Relaxed structures from a DFT study of La on Zr's site next to Ti on Zr's site in ZrO2 (P21/c)

They can include metastable forms and reference structures, such as a clean host or a free molecule. Learned potentials proposed many of the starting structures, and made any amorphous part.

A periodic cell (LaO192TiZr94, charge -1), relaxed in r2SCAN:
288
Lattice="12.0494 0 -10.5175 -14.5882 -5.2251 -5.2588 -8.5635 10.4501 -10.5175" pbc="T T T"
Zr -10.2 5.45 -24.762
O -6.638 6.574 -23.768
O -11.3 3.866 -23.543
O -9.46 6.098 -22.841
O -4.317 6.073 -22.814
Zr -12.873 5.006 -22.553
Zr -7.728 5.014 -22.553
Zr -5.485 7.619 -22.144
O -8.913 3.49 -21.847
O -7.065 1.305 -21.149
O -7.065 6.501 -21.146
O -1.904 6.496 -21.143
O -11.737 3.963 -20.914
O -6.583 3.972 -20.914
O -1.429 9.18 -20.902
O -9.89 1.755 -20.205
O -4.735 1.756 -20.212
O -9.892 6.975 -20.217
O -4.737 6.976 -20.215
O 0.424 6.963 -20.206
Zr -13.309 2.835 -19.93
Zr -2.994 2.836 -19.932
Zr -8.162 2.852 -19.926
Zr 2.156 8.048 -19.923
Zr -3 8.054 -19.931
Zr -5.91 0.247 -19.5
Zr -16.233 5.436 -19.51
Zr -0.751 5.44 -19.497
Zr -11.096 5.469 -19.499
Zr -5.919 5.455 -19.507
O -14.498 4.347 -19.228
O -9.354 4.371 -19.222
O -4.187 4.357 -19.224
O 0.97 9.575 -19.219
O -2.352 1.344 -18.524
O -7.496 1.358 -18.519
O 2.817 6.535 -18.517
O -12.692 6.566 -18.51
O -7.499 6.576 -18.519
O -2.333 6.565 -18.521
O -7.003 -1.333 -18.277
O -17.332 3.858 -18.291
O -12.173 3.884 -18.288
O -7.025 3.895 -18.287
O -1.858 3.878 -18.291
O -1.864 9.098 -18.284
O -10.328 0.878 -17.575
O -5.169 0.883 -17.579
O -0.032 0.863 -17.588
O -15.529 6.025 -17.566
O -10.341 6.12 -17.59
O -5.165 6.104 -17.591
O -0.004 6.084 -17.58
O 5.13 6.09 -17.573
Zr -8.596 -0.21 -17.298
Zr -3.441 -0.221 -17.302
Zr -18.902 4.989 -17.302
Zr -13.755 5.01 -17.302
Zr -8.614 5.02 -17.305
Zr -3.437 5.004 -17.306
Zr 1.743 4.968 -17.292
Zr -11.52 2.4 -16.876
Zr -6.361 2.406 -16.879
Zr -1.199 2.383 -16.882
Zr -6.359 7.618 -16.879
Zr -1.192 7.605 -16.88
Zr 3.948 7.615 -16.87
Zr -11.544 7.652 -16.878
O -4.622 -1.742 -16.59
O -14.927 3.465 -16.596
O -9.786 3.493 -16.594
O -4.626 3.492 -16.595
O 0.524 3.49 -16.587
O -4.63 8.712 -16.591
O 0.533 8.702 -16.595
O -2.77 -3.955 -15.883
O -13.089 1.262 -15.894
O -7.93 1.272 -15.901
O -2.776 1.271 -15.894
O 2.449 1.346 -15.949
O -13.088 6.474 -15.874
O -7.933 6.494 -15.893
O -2.775 6.487 -15.895
O 2.377 6.491 -15.888
O -7.452 -1.269 -15.663
O -2.295 -1.266 -15.663
O -17.764 3.943 -15.656
O -12.607 3.95 -15.658
O -7.458 3.96 -15.66
O -2.297 3.952 -15.662
O -7.454 9.176 -15.658
O -2.3 9.171 -15.659
O 2.879 3.97 -15.643
O -0.449 -3.482 -14.951
O -15.915 1.738 -14.958
O -10.762 1.741 -14.961
O -5.609 1.749 -14.962
O -0.434 1.727 -14.972
O 4.748 1.761 -15.005
O -10.745 6.946 -14.961
O -5.603 6.954 -14.967
O -0.451 6.962 -14.957
O -5.607 -3.482 -14.944
O -15.971 6.957 -14.881
Zr -9.024 -2.401 -14.679
Zr -3.867 -2.393 -14.673
Zr 1.285 -2.382 -14.682
Zr -19.348 2.829 -14.67
Zr -14.19 2.837 -14.674
Zr -9.032 2.834 -14.676
Zr -3.874 2.833 -14.676
Zr 1.299 2.828 -14.696
Zr -9.036 8.05 -14.672
Zr -3.873 8.049 -14.675
Zr 6.478 2.862 -14.63
Zr -11.953 0.22 -14.262
Zr -6.788 0.221 -14.261
Zr -1.633 0.221 -14.257
Zr 3.525 0.243 -14.289
Zr -6.794 5.445 -14.251
Zr -1.63 5.436 -14.253
Zr -17.12 5.429 -14.232
Zr -11.94 5.444 -14.25
Zr 3.517 5.457 -14.24
O -10.221 -0.88 -13.983
O -5.051 -0.862 -13.983
O 0.093 -0.877 -13.962
O -20.526 4.35 -13.958
O -15.376 4.347 -13.957
O -10.216 4.345 -13.958
O 0.101 4.347 -13.97
O -5.062 4.35 -13.968
O 5.253 4.377 -13.952
O -5.071 9.552 -13.955
O -3.219 -3.884 -13.256
O -13.527 1.344 -13.273
O -8.363 1.342 -13.293
O -3.209 1.341 -13.273
O 1.947 1.34 -13.293
O -8.369 6.562 -13.26
O -3.213 6.557 -13.267
O 1.937 6.573 -13.259
O 7.095 1.356 -13.217
O -13.52 6.558 -13.247
O -7.889 -1.35 -13.047
O -13.045 -1.342 -13.042
O -2.729 -1.347 -13.043
O 2.435 -1.336 -13.046
O -18.208 3.878 -13.021
O -13.048 3.881 -13.033
O -7.89 3.884 -13.028
O -2.733 3.875 -13.035
O 2.425 3.878 -13.033
O -7.878 9.095 -13.02
O 4.273 0.889 -12.363
O -6.052 -4.373 -12.32
O -16.346 0.888 -12.333
O -11.205 0.869 -12.344
O -6.041 0.871 -12.344
O -0.878 0.877 -12.344
O 9.433 0.873 -12.308
O -11.193 6.1 -12.325
O -6.035 6.103 -12.337
O -0.89 6.088 -12.331
Zr -14.608 -0.206 -12.051
Zr -9.48 -0.233 -12.077
Zr -4.31 -0.223 -12.054
Zr 0.848 -0.225 -12.055
Zr -4.302 5.01 -12.052
Zr 5.998 -0.213 -12.043
Zr -14.618 5.008 -12.037
Zr -9.472 4.995 -12.032
Zr 0.843 4.999 -12.05
Zr -7.232 -2.84 -11.622
Zr -2.085 -2.826 -11.613
Zr -17.531 2.404 -11.617
Zr -12.392 2.393 -11.632
Zr -7.214 2.397 -11.64
Zr -2.071 2.383 -11.624
Zr 3.084 2.391 -11.631
Zr 8.236 2.392 -11.601
Zr -12.378 7.621 -11.61
Zr -7.233 7.603 -11.617
Zr -2.073 7.61 -11.619
O -5.488 -1.769 -11.381
O 4.816 -1.744 -11.354
O -10.673 -1.74 -11.346
O -0.344 -1.735 -11.338
O -15.8 3.486 -11.329
O -10.66 3.478 -11.343
O -5.495 3.503 -11.345
O -0.344 3.488 -11.338
O 4.816 3.483 -11.34
O -10.642 8.709 -11.319
O -5.508 8.703 -11.321
O -8.796 1.283 -10.714
O -3.65 1.27 -10.654
O 1.51 1.268 -10.651
O -8.815 -3.967 -10.64
O -3.657 -3.952 -10.626
O -13.986 1.272 -10.646
O 6.656 1.263 -10.618
O -8.807 6.488 -10.628
O -3.656 6.49 -10.63
O -13.463 -1.266 -10.41
O -8.375 -1.27 -10.441
O -3.179 -1.255 -10.432
O 1.986 -1.268 -10.41
O -13.475 3.964 -10.402
O -8.332 3.951 -10.383
O -3.165 3.959 -10.403
O 1.985 3.953 -10.41
O -8.317 9.178 -10.39
O -11.626 -3.522 -9.723
O -6.494 -3.496 -9.703
O -6.475 1.743 -9.723
O -1.308 1.73 -9.72
O 3.836 1.73 -9.716
O -11.693 1.756 -9.723
O -6.484 6.938 -9.692
Zr -15.026 -2.391 -9.399
Zr -9.919 -2.405 -9.415
Zr -4.778 -2.354 -9.412
Zr 0.404 -2.386 -9.416
Zr -9.924 2.798 -9.409
Zr 0.404 2.832 -9.423
Zr -4.745 2.853 -9.428
Zr -7.769 0.256 -9.079
Zr -12.816 0.212 -8.99
Zr -2.513 0.217 -8.992
Zr 2.645 0.219 -8.997
Zr 7.8 0.212 -8.981
Zr -7.664 5.418 -8.978
Zr -2.514 5.446 -8.984
O -6.05 -0.877 -8.839
O -16.242 -0.868 -8.7
O -11.151 -0.95 -8.691
O -0.763 -0.859 -8.71
O 4.378 -0.874 -8.713
O -11.061 4.35 -8.694
O -5.929 4.35 -8.682
O -0.788 4.346 -8.704
O -9.504 1.179 -8.242
O -9.261 -3.905 -8.013
O 1.071 1.346 -8.014
O 6.22 1.341 -8.002
O -3.98 1.466 -8.047
O -4.099 6.578 -7.995
O -8.761 -1.364 -7.786
O -3.556 -1.378 -7.845
O -13.92 -1.345 -7.764
O 1.554 -1.343 -7.773
O -8.743 3.75 -7.694
O -3.596 3.94 -7.749
O -7.292 1.146 -7.154
O -12.057 -4.357 -7.07
O -1.746 0.879 -7.065
O 3.397 0.873 -7.088
Zr -10.299 -0.176 -6.816
Zr -0.032 -0.222 -6.782
Zr 5.123 -0.225 -6.785
Zr -5.17 5.034 -6.776
La -5.334 -0.08 -6.719
Zr -8.129 -2.865 -6.351
Zr -13.225 -2.824 -6.358
Zr -2.89 2.431 -6.35
Zr 2.202 2.387 -6.372
Ti -7.999 2.516 -6.221
O -11.51 -1.731 -6.071
O -1.222 -1.734 -6.07
O -1.197 3.516 -6.058
O -6.393 -1.955 -6.038
O -6.406 3.504 -6.043
O -9.704 -3.975 -5.363
O 0.637 1.267 -5.378
O -9.19 -1.241 -5.154
O -4.396 1.436 -5.226
O -4.052 4.021 -5.139
O -3.993 -1.313 -5.033
O -2.097 1.709 -4.433
Zr -5.635 -2.426 -4.134
Zr -3.352 0.227 -3.701
Zr 1.773 0.209 -3.731
O -6.771 -0.823 -3.496
O -1.632 -0.88 -3.419
O 0.218 1.34 -2.734
O -4.489 -1.342 -2.468
Zr -0.881 -0.225 -1.512

A periodic cell (LaO192TiZr94, charge -2, net moment 1 μB), relaxed in r2SCAN:
288
Lattice="12.0494 0 -10.5175 -14.5882 -5.2251 -5.2588 -8.5635 10.4501 -10.5175" pbc="T T T"
Zr -10.201 5.455 -24.763
O -6.636 6.574 -23.77
O -11.299 3.886 -23.545
O -9.459 6.104 -22.845
O -4.318 6.072 -22.812
Zr -12.876 5.01 -22.554
Zr -7.728 5.015 -22.554
Zr -5.486 7.619 -22.143
O -8.915 3.499 -21.846
O -7.074 1.298 -21.147
O -7.066 6.5 -21.146
O -1.909 6.497 -21.144
O -11.739 3.967 -20.915
O -6.585 3.97 -20.913
O -1.431 9.183 -20.901
O -9.894 1.755 -20.21
O -4.742 1.751 -20.211
O -9.892 6.976 -20.217
O -4.743 6.977 -20.209
O 0.419 6.969 -20.208
Zr -13.307 2.831 -19.934
Zr -8.165 2.844 -19.931
Zr -3.002 2.833 -19.933
Zr -3.003 8.056 -19.932
Zr 2.154 8.057 -19.925
Zr -5.92 0.234 -19.504
Zr -16.23 5.434 -19.509
Zr -0.761 5.445 -19.496
Zr -11.093 5.466 -19.5
Zr -5.923 5.452 -19.507
O -14.495 4.342 -19.229
O -9.354 4.369 -19.222
O -4.193 4.358 -19.225
O 0.967 9.581 -19.221
O -2.355 1.346 -18.525
O -7.5 1.356 -18.518
O -12.691 6.558 -18.511
O -7.501 6.576 -18.52
O -2.345 6.567 -18.519
O 2.803 6.572 -18.519
O -7.014 -1.337 -18.284
O -17.33 3.853 -18.292
O -12.17 3.879 -18.289
O -7.026 3.89 -18.288
O -1.868 3.88 -18.29
O -1.865 9.099 -18.285
O -10.331 0.875 -17.575
O -5.175 0.875 -17.575
O -0.044 0.852 -17.578
O -15.529 6.015 -17.566
O -10.339 6.115 -17.59
O -5.173 6.097 -17.586
O -0.009 6.089 -17.584
O 5.129 6.115 -17.588
Zr -8.599 -0.216 -17.304
Zr -3.441 -0.22 -17.306
Zr -18.896 4.991 -17.304
Zr -13.754 5.005 -17.302
Zr -8.612 5.016 -17.306
Zr -3.44 5.003 -17.304
Zr 1.75 4.963 -17.303
Zr -11.518 2.394 -16.878
Zr -6.362 2.4 -16.88
Zr -1.198 2.385 -16.881
Zr -11.541 7.647 -16.877
Zr -6.359 7.618 -16.879
Zr -1.191 7.604 -16.881
Zr 3.944 7.62 -16.878
O -4.624 -1.744 -16.596
O -14.925 3.46 -16.595
O -9.784 3.488 -16.595
O -4.628 3.485 -16.599
O 0.517 3.487 -16.591
O -4.626 8.706 -16.595
O 0.532 8.704 -16.597
O -2.77 -3.952 -15.884
O -13.086 1.259 -15.894
O -7.933 1.269 -15.897
O -2.785 1.27 -15.894
O 2.381 1.303 -15.896
O -13.08 6.463 -15.873
O -7.931 6.491 -15.893
O -2.777 6.487 -15.895
O 2.376 6.499 -15.895
O -7.453 -1.268 -15.662
O -2.296 -1.265 -15.666
O -17.76 3.941 -15.657
O -12.606 3.943 -15.657
O -7.457 3.959 -15.664
O -2.303 3.955 -15.662
O -7.451 9.176 -15.657
O -2.3 9.171 -15.659
O 2.856 3.979 -15.642
O -0.45 -3.475 -14.951
O -15.913 1.734 -14.958
O -10.761 1.74 -14.958
O -0.454 1.741 -14.962
O 4.751 1.721 -14.986
O -5.616 1.754 -14.954
O -10.738 6.941 -14.96
O -5.605 6.959 -14.962
O -0.453 6.962 -14.958
O -5.611 -3.478 -14.946
O -15.967 6.946 -14.882
Zr -9.026 -2.398 -14.676
Zr -3.871 -2.39 -14.678
Zr 1.289 -2.38 -14.683
Zr -19.35 2.826 -14.67
Zr -14.188 2.833 -14.673
Zr -9.028 2.831 -14.676
Zr -3.874 2.83 -14.677
Zr 1.303 2.823 -14.697
Zr 6.435 2.852 -14.673
Zr -3.871 8.047 -14.675
Zr -9.034 8.051 -14.671
Zr -11.948 0.218 -14.258
Zr -6.791 0.22 -14.256
Zr -1.634 0.223 -14.259
Zr 3.534 0.247 -14.289
Zr -11.939 5.441 -14.25
Zr -6.792 5.443 -14.253
Zr -1.628 5.434 -14.253
Zr 3.51 5.449 -14.253
Zr -17.121 5.426 -14.232
O -10.216 -0.875 -13.977
O -5.05 -0.855 -13.989
O 0.095 -0.871 -13.967
O -15.377 4.341 -13.954
O -10.213 4.344 -13.963
O 0.097 4.349 -13.967
O -20.523 4.359 -13.963
O -5.056 4.357 -13.976
O 5.245 4.379 -13.954
O -5.064 9.559 -13.964
O -3.222 -3.878 -13.259
O -13.523 1.344 -13.271
O -8.367 1.343 -13.28
O -3.213 1.341 -13.271
O 1.943 1.343 -13.269
O -8.365 6.562 -13.261
O -3.213 6.554 -13.267
O 1.933 6.57 -13.262
O 7.092 1.347 -13.217
O -13.52 6.553 -13.247
O -13.041 -1.341 -13.04
O -7.887 -1.348 -13.044
O -2.729 -1.346 -13.047
O 2.426 -1.343 -13.04
O -18.21 3.883 -13.018
O -13.046 3.88 -13.032
O -7.884 3.879 -13.04
O -2.733 3.872 -13.036
O 2.423 3.878 -13.029
O -7.875 9.096 -13.02
O -6.058 -4.375 -12.319
O -16.342 0.887 -12.329
O -11.203 0.868 -12.336
O -6.049 0.86 -12.331
O -0.883 0.872 -12.339
O 4.267 0.875 -12.344
O 9.435 0.876 -12.308
O -11.19 6.103 -12.329
O -6.038 6.094 -12.334
O -0.891 6.086 -12.33
Zr -9.473 -0.23 -12.059
Zr -4.311 -0.223 -12.054
Zr 0.852 -0.221 -12.055
Zr -4.302 5.007 -12.052
Zr 0.843 4.996 -12.051
Zr -14.605 -0.204 -12.049
Zr 6 -0.215 -12.045
Zr -14.622 5.003 -12.036
Zr -9.464 4.999 -12.043
Zr -7.233 -2.835 -11.616
Zr -2.084 -2.822 -11.618
Zr -17.542 2.395 -11.618
Zr -12.386 2.395 -11.625
Zr -7.219 2.396 -11.629
Zr -2.072 2.382 -11.623
Zr 3.081 2.387 -11.628
Zr 8.227 2.394 -11.612
Zr -12.378 7.619 -11.611
Zr -7.226 7.605 -11.613
Zr -2.074 7.607 -11.617
O -5.476 -1.785 -11.395
O -5.486 3.487 -11.359
O -10.668 -1.745 -11.35
O -0.342 -1.736 -11.34
O 4.815 -1.749 -11.348
O -15.808 3.483 -11.33
O -10.661 3.489 -11.348
O -0.343 3.486 -11.337
O 4.814 3.479 -11.339
O -10.643 8.711 -11.324
O -5.5 8.701 -11.334
O -8.804 1.281 -10.682
O -3.649 1.27 -10.653
O -8.815 -3.97 -10.636
O -3.652 -3.952 -10.629
O -13.982 1.274 -10.644
O 1.507 1.266 -10.64
O 6.653 1.266 -10.616
O -8.811 6.49 -10.629
O -3.656 6.488 -10.633
O -13.458 -1.262 -10.409
O -8.37 -1.277 -10.435
O -3.173 -1.254 -10.438
O 1.986 -1.267 -10.407
O -13.484 3.965 -10.403
O -8.321 3.957 -10.421
O -3.162 3.96 -10.405
O 1.985 3.952 -10.406
O -8.318 9.183 -10.394
O -11.632 -3.506 -9.709
O -6.491 -3.499 -9.701
O -1.308 1.732 -9.718
O 3.831 1.736 -9.705
O -11.683 1.764 -9.717
O -6.479 1.765 -9.702
O -6.486 6.964 -9.697
Zr -15.023 -2.389 -9.398
Zr -9.912 -2.401 -9.413
Zr -4.768 -2.359 -9.417
Zr 0.403 -2.385 -9.417
Zr -9.912 2.829 -9.409
Zr 0.403 2.834 -9.42
Zr -4.744 2.86 -9.425
Zr -12.809 0.221 -8.99
Zr -2.511 0.218 -8.992
Zr 2.643 0.219 -8.992
Zr 7.796 0.217 -8.982
Zr -7.746 0.261 -9.031
Zr -7.681 5.419 -8.978
Zr -2.52 5.447 -8.979
O -6.022 -0.876 -8.868
O -16.238 -0.866 -8.702
O -11.126 -0.91 -8.71
O -0.756 -0.854 -8.713
O 4.378 -0.869 -8.712
O -11.097 4.345 -8.698
O -0.786 4.347 -8.702
O -5.919 4.377 -8.712
O -9.482 1.282 -8.153
O -9.258 -3.913 -8.013
O 1.07 1.348 -8.008
O 6.216 1.344 -7.998
O -3.97 1.47 -8.05
O -4.085 6.59 -8.002
O -3.533 -1.393 -7.854
O -8.786 -1.383 -7.794
O -13.915 -1.345 -7.766
O 1.556 -1.344 -7.771
O -8.745 3.879 -7.788
O -3.596 3.941 -7.752
O -12.056 -4.361 -7.066
O -7.306 0.915 -7.117
O -1.746 0.875 -7.061
O 3.393 0.867 -7.077
Zr -10.292 -0.171 -6.806
Zr -0.033 -0.22 -6.78
Zr 5.124 -0.225 -6.783
Zr -5.198 5.005 -6.77
La -5.314 -0.085 -6.718
Zr -13.223 -2.822 -6.357
Zr 2.204 2.39 -6.367
Zr -8.125 -2.863 -6.35
Zr -2.892 2.437 -6.346
Ti -8.091 2.455 -6.283
O -11.506 -1.731 -6.077
O -1.216 -1.74 -6.072
O -6.386 3.509 -6.065
O -1.188 3.512 -6.06
O -6.377 -1.979 -6.045
O -9.704 -3.979 -5.362
O 0.641 1.265 -5.376
O -9.181 -1.259 -5.153
O -4.381 1.43 -5.221
O -4.031 4.015 -5.14
O -3.982 -1.325 -5.025
O -2.087 1.707 -4.43
Zr -5.634 -2.43 -4.134
Zr -3.354 0.23 -3.699
Zr 1.775 0.211 -3.729
O -6.772 -0.85 -3.48
O -1.627 -0.878 -3.421
O 0.221 1.341 -2.732
O -4.482 -1.346 -2.465
Zr -0.88 -0.223 -1.514
